[GFN1-xTB (tight binding)] ordered MoS0.25Se1.75 (P3m1), +1% biaxial strain in the (0001) plane: calculated lowest direct bandgap = 0.580 eV
[PBE] ordered Mg0.25Zn0.75O (Cm), -4.5% biaxial strain in the (100) plane: V/N = 11.7 Å³/atom
[LDA] BaGd (Pm-3m), -2% biaxial strain in the (001) plane: net magnetization = 3.79 Bohr magnetons per atom
[PBEsol] Ag6GaSb (Pmm2): heat of formation = -0.01 eV per atom
[GFN1-xTB (tight binding)] AlGaIn2P4 (Cm): V/N = 23.8 Å³/atom
[GW (G0W0@PBE)] ordered Hf0.5Ti0.5O2 (P6_3): calculated energy band gap = 6.33 eV; vs experiment: Hf0.5Ti0.5O2 (orthorhombic, Pbcn): optical gap 3.42 eV (film, as deposited, indirect allowed transition, XPS Hf:Ti 0.48:0.52, optical absorption)
[SevenNet-0 (machine-learned potential)] BaCaCl2F2 (P4mm), +1.6% uniaxial strain along [001]: strain-induced change in total energy = 0.567 meV/atom, uniaxial stress (tension positive) = 0.538 GPa
[PBE] AgCuHgI4 (P222), +1% biaxial strain in the (001) plane: strain-induced change in total energy = 0.435 meV/atom, ⟨σ_∥⟩ (tension positive) = 0.207 GPa
[PBEsol] ordered PdGe0.5Si0.5 (P2_1), +1.5% biaxial strain in the (100) plane (remark: doubtful): strain-induced change in total energy = 2.919 meV/atom
[GW (G0W0@PBE)] gamma-copper(I) chloride: calculated energy band gap = 1.33 eV; vs experiment: band gap 3.4 eV (direct)
[PBE] ferroelectric LiNbO3 (R3c), -1.5% uniaxial strain along [11-20], other dimensions held: calculated energy band gap = 3.52 eV; vs experiment: unstrained LiNbO3 (R3c): band gap 4.0 eV (approximate value)
[GW (G0W0@PBEsol)] ordered Sc0.5Al0.5N (P3m1): calculated energy band gap = 4.28 eV